First-principles data

BaSrMgSbP (Cmc21) was studied in r²SCAN+rVV10, where its elastic stiffness constant C44 equals 16.6 GPa, its elastic stiffness constant C55 equals 33.5 GPa and its elastic stiffness constant C66 equals 34.5 GPa. Within r²SCAN+rVV10, La2YSb3 (Immm) is found to have a volume-normalised absorption cross-section of a small spherical particle in water over 400–700 nm of 12 μm²/μm³ and a volume-normalised absorption cross-section of a small spherical particle in water over 700–1350 nm of 4.9 μm²/μm³. Within r²SCAN+U, CrTaO4 (Cmmm) is found to have a hole mass parallel to the c-axis of 2.0 m_0, a hole effective mass along b of 3.6 m_0 and a hole eff. mass (a direction) of 4.1 m_0. Ta2Se3 (C2/m) was studied in r²SCAN+rVV10 (remark: metallic, and in good metals electrons carry most of the heat), where its B/G ratio equals 1.64, its longitudinal wave velocity equals 3.25 km s⁻¹, its transverse wave speed c_T equals 1.89 km s⁻¹, its mean sound velocity v_m equals 2.09 km s⁻¹, its Debye temperature T_D equals 222 K and its minimum lattice thermal conductivity equals 0.49 W/(m·K). Within r²SCAN+rVV10, Cu2NiGeTe4 (I-42m) is found to have an average volume of copper atoms by Bader partitioning of 16.4 Å3, an average volume of nickel atoms by Bader partitioning of 16.1 Å3, an average volume of germanium atoms by Bader partitioning of 21.4 Å3 and an average volume of tellurium atoms by Bader partitioning of 33.2 Å3. Within r²SCAN+rVV10, LiCaUS4 (Imma) is found to have a volume of 25 Å³/atom. Within r²SCAN, SrRuO3 (Cm) is found to have a 4d orbital population per Ru atom (occupied states) of 6.0, a ruthenium 4d band centre (filled states only, valence band top at zero) of -4.19 eV, a 2p orbital population per O atom (occupied states) of 5.0 and an oxygen 2p band centre (filled states only, valence band top at zero) of -4.36 eV. Within r²SCAN+rVV10 shifted to the HSE06 gap, K2SnBr6 (P21/c) is found to have a static refractive index n(0) of 1.89, a high-frequency dielectric constant of 3.56, a 589 nm refractive index of 1.96, a static electronic birefringence of 0.004, an optical birefringence at 589 nm of 0.006 and an Abbe number V_d of 13. NiPu2ZrS5 (Cmc21) was studied in r²SCAN, where its EFG V_zz (Ni) equals 2.68 ×10²¹ V/m², its nickel electric field gradient (EFG) asymmetry parameter equals 0.36, its size of the Ni NMR quadrupolar coupling C_Q equals 10.5 MHz, its position of the highest-frequency peak in the nickel NQR spectrum equals 5.36 MHz, its EFG V_zz (Zr) equals -4.03 ×10²¹ V/m² and its zirconium electric field gradient (EFG) asymmetry parameter equals 0.79. Within r²SCAN+rVV10, C15H10N2OS (P-1) is found to have a size of the S NMR quadrupolar coupling C_Q of 27.8 MHz and a position of the highest-frequency peak in the sulfur NQR spectrum of 14.8 MHz. Within r²SCAN, Rb2SOF4 (Cmcm) (remark: elastically unstable) is found to have an elastic stiffness constant C11 of 56.5 GPa, an elastic stiffness constant C12 of 19.2 GPa, an elastic stiffness constant C13 of 22.2 GPa, an elastic stiffness constant C22 of 28.4 GPa, an elastic stiffness constant C23 of 18.9 GPa and an elastic stiffness constant C33 of 52.2 GPa. CdZn4Se5 (I-4m2) was studied in r²SCAN, where its hole eff. mass (ab plane) equals 0.69 m_0 and its hole mass parallel to the c-axis equals 0.84 m_0.